First-principles data

Crystal & Symmetry & System & Method & Remark & Calculated electronic band gap [eV] \\
\hline
Ba2MnTeO6 & Fm-3m & +0.75% biaxial strain in the (001) plane & PBE0 & not the ground state & 2.97 \\